Calculated properties

compound; symmetry; case; functional; theoretical VBM–CBM gap [eV]
GeS (germanium(II) sulfide); -; sheet; HSE06@PBE; 2.45
C4 Nb1 Ti1 W2; Pmm2, orthorhombic; P = 15 GPa; PBEsol; 0.00
Al4 C4 Zr1; P-3m1, trigonal; -1% uniaxial strain parallel to [1-100]; r2SCAN; 0.00
Mo1 Te4 W1; P-3m1, trigonal; -; rev-vdW-DF2; 0.73